Simulation summary

Q: What does PBE0-D3(BJ)//ωB97X-D3(BJ) give for the gas-phase dissociative electron attachment e⁻ + Ta(NtBu)(NMe2) → Ta(NtBu) + NMe2⁻ (remark: not checked against measurements)?
A: The thermodynamic threshold energy at 0 K is 3.29 eV.